In2ZnTe2Se2 [#42] | DFT (PBE) (remark: doubtful: it includes the strain energy of another functional's geometry) | energy of mixing from ZnIn2Se4 and ZnIn2Te4 in the I-42m structure: 10.12 meV/atom